DFT results

## the reaction Ir(cod)(Cp)* + O* → Ir(Cp)* + cyclo[CH(O)CH2CH2CHCHCH2CH2CH]* on Ir(100), cod: 1,5-cyclooctadiene
rev-vdW-DF2 results
remark: this method puts whole depositions too far uphill
energy of reaction with all species adsorbed separately: -2.79 eV

## CH2CO* dissociation into CH2* and CO* on Rh(100)
rev-vdW-DF2 results
remark: not checked against measurements
energy of reaction with all species adsorbed separately: -0.41 eV

## the reaction ZrI4* + AlI2* → AlI3* + ZrI3* on Al-terminated D023-ZrAl3(110)
optB88-vdW//rev-vdW-DF2 results
remark: this method puts whole depositions too far uphill
energy of reaction with all species adsorbed separately: 0.34 eV

## the reaction CH3CHCH2N(CH3)CH3* → CH3CHCH2* + N(CH3)2* on Al-terminated Ni2Al3(10-11)
r²SCAN+rVV10//rev-vdW-DF2 results
remark: not checked against measurements
energy of reaction with all species adsorbed separately: -0.87 eV